{"formula": "trigonal ordered In0.5Ga0.5As", "sg": "P3m1, no. 156", "case": "-1.5% biaxial strain in the (11-20) plane", "xc": "GFN1-xTB (tight binding)", "energy difference ΔE with respect to the unstrained lattice [meV/atom]": 3.162, "mean in-plane stress (negative in compression) [GPa]": -1.107}
{"formula": "orthorhombic CoNi4Si10", "sg": "Immm, no. 71", "case": "+3% uniaxial strain along [001], other dimensions held", "xc": "MACE-MPA-0 (machine-learned potential)", "energy difference ΔE with respect to the unstrained lattice [meV/atom]": 8.744, "axial stress under uniaxial loading (tensile positive) [GPa]": 6.684}
{"formula": "Ni4SiGe3", "sg": "Pm", "case": "-1% uniaxial strain along [001]", "xc": "PET-OMat-S (machine-learned potential)", "energy difference ΔE with respect to the unstrained lattice [meV/atom]": 0.358, "axial stress under uniaxial loading (tensile positive) [GPa]": -0.899}
{"formula": "trigonal ordered Sc0.5Ga0.5N", "sg": "P3m1, no. 156", "case": "+2% biaxial strain in the (11-20) plane, other dimensions held", "xc": "BLYP", "energy difference ΔE with respect to the unstrained lattice [meV/atom]": 9.971, "mean in-plane stress (negative in compression) [GPa]": 5.639}
{"formula": "Ag", "sg": "Fm-3m", "case": "+3% uniaxial strain along [110]", "xc": "DFT-PBEsol", "remark": "doubtful", "energy difference ΔE with respect to the unstrained lattice [meV/atom]": 0.736}
{"formula": "monoclinic TiTaWSi6", "sg": "P2, no. 3", "case": "+1.5% uniaxial strain along [001]", "xc": "PET-OMat-S (machine-learned potential)", "energy difference ΔE with respect to the unstrained lattice [meV/atom]": 3.143, "axial stress under uniaxial loading (tensile positive) [GPa]": 4.658}
{"formula": "Zn4S3Se", "sg": "P3m1", "case": "+1.5% biaxial strain in the (11-20) plane, other dimensions held", "xc": "DFT-PBEsol", "energy difference ΔE with respect to the unstrained lattice [meV/atom]": 4.458, "mean in-plane stress (negative in compression) [GPa]": 2.494}
{"formula": "orthorhombic PdSn", "sg": "Pnma, no. 62", "case": "+2% biaxial strain in the (100) plane", "xc": "DFT-r2SCAN", "remark": "doubtful", "energy difference ΔE with respect to the unstrained lattice [meV/atom]": 4.356}
{"formula": "tetragonal ordered Sn0.25Ge0.75", "sg": "P-4m2, no. 115", "case": "+2% biaxial strain in the (110) plane", "xc": "GFN1-xTB (tight binding)", "energy difference ΔE with respect to the unstrained lattice [meV/atom]": 5.886, "mean in-plane stress (negative in compression) [GPa]": 1.752}
{"formula": "hexagonal InGaSSe", "sg": "P-6m2, no. 187", "case": "-0.75% biaxial strain in the (0001) plane", "xc": "PET-OMAD-S+D3(BJ) (machine-learned potential)", "energy difference ΔE with respect to the unstrained lattice [meV/atom]": 0.890, "mean in-plane stress (negative in compression) [GPa]": -0.814}
{"formula": "SnO", "case": "sheet, +4.8% uniaxial strain along a shortest lattice vector", "xc": "PET-OMAD-S (machine-learned potential)", "energy difference ΔE with respect to the unstrained lattice [meV/atom]": 0.397, "2D uniaxial stress σ (positive in tension) [N/m]": 0.140}
{"formula": "Bi2Os2O7 pyrochlore", "case": "+1.5% biaxial strain in the (001) plane", "xc": "DFT-PBEsol", "energy difference ΔE with respect to the unstrained lattice [meV/atom]": 5.020, "mean in-plane stress (negative in compression) [GPa]": 4.486}
{"formula": "cubic Cd3MnO4", "sg": "Pm-3m, no. 221", "case": "-4.5% uniaxial strain along [001], other dimensions held", "xc": "PET-OMat-S (machine-learned potential)", "energy difference ΔE with respect to the unstrained lattice [meV/atom]": 18.99, "axial stress under uniaxial loading (tensile positive) [GPa]": -11.20}
{"formula": "Sb2S3 (diantimony trisulfide)", "case": "ultrathin sheet, +1.6% uniaxial strain along a shortest lattice vector, other dimensions held", "xc": "PBE+D4", "energy difference ΔE with respect to the unstrained lattice [meV/atom]": 1.698, "2D uniaxial stress σ (positive in tension) [N/m]": 1.275}
{"formula": "Ta3AlC2", "sg": "P63/mmc", "case": "+2.4% biaxial strain in the (0001) plane", "xc": "MACE-MPA-0 (machine-learned potential)", "energy difference ΔE with respect to the unstrained lattice [meV/atom]": 20.78, "mean in-plane stress (negative in compression) [GPa]": 10.17}
{"formula": "cubic Cd2Os2O7 (cadmium osmate)", "sg": "Fd-3m, no. 227", "case": "-3% uniaxial strain along [111]", "xc": "PET-OMAD-S (machine-learned potential)", "energy difference ΔE with respect to the unstrained lattice [meV/atom]": 8.317, "axial stress under uniaxial loading (tensile positive) [GPa]": -7.250}
{"formula": "VSnS4", "case": "ultrathin sheet, -2% uniaxial strain in its plane, at right angles to a shortest lattice vector", "xc": "PET-OMat-S (machine-learned potential)", "energy difference ΔE with respect to the unstrained lattice [meV/atom]": 3.141, "2D uniaxial stress σ (positive in tension) [N/m]": -1.406}
{"formula": "monoclinic ordered Sc0.5In0.5N", "sg": "C2/m, no. 12", "case": "-1% biaxial strain in the (001) plane", "xc": "DFT-PBEsol", "energy difference ΔE with respect to the unstrained lattice [meV/atom]": 3.268, "mean in-plane stress (negative in compression) [GPa]": -4.236}
{"formula": "hexagonal ordered W0.5Mo0.5Co3", "sg": "P-6m2, no. 187", "case": "+1% uniaxial strain along [11-20]", "xc": "MACE-MPA-0 (machine-learned potential)", "energy difference ΔE with respect to the unstrained lattice [meV/atom]": 1.344, "axial stress under uniaxial loading (tensile positive) [GPa]": 3.680}
{"formula": "tsumoite (bismuth monotelluride)", "case": "-3% biaxial strain in the (0001) plane, other dimensions held", "xc": "GFN1-xTB (tight binding)", "energy difference ΔE with respect to the unstrained lattice [meV/atom]": 28.95, "mean in-plane stress (negative in compression) [GPa]": -5.333}
{"formula": "trigonal YScInN3", "sg": "P3m1, no. 156", "case": "+3% biaxial strain in the (0001) plane", "xc": "PET-OMAD-S (machine-learned potential)", "energy difference ΔE with respect to the unstrained lattice [meV/atom]": 25.55, "mean in-plane stress (negative in compression) [GPa]": 10.44}
{"formula": "tetragonal MnNi3", "sg": "P4/mmm, no. 123", "case": "-0.8% uniaxial strain along [001]", "xc": "PET-OMat-S (machine-learned potential)", "energy difference ΔE with respect to the unstrained lattice [meV/atom]": 0.324, "axial stress under uniaxial loading (tensile positive) [GPa]": -1.196}
{"formula": "NbCrSe2", "sg": "P-6m2", "case": "-2% biaxial strain in the (10-10) plane", "xc": "MACE-MPA-0 (machine-learned potential)", "remark": "not the ground state", "energy difference ΔE with respect to the unstrained lattice [meV/atom]": 12.01, "mean in-plane stress (negative in compression) [GPa]": -4.412}
{"formula": "cubic FeIrMn2", "sg": "Fm-3m, no. 225", "case": "-0.5% uniaxial strain along [001]", "xc": "SevenNet-l3i5 (machine-learned potential)", "energy difference ΔE with respect to the unstrained lattice [meV/atom]": 0.184, "axial stress under uniaxial loading (tensile positive) [GPa]": -0.845}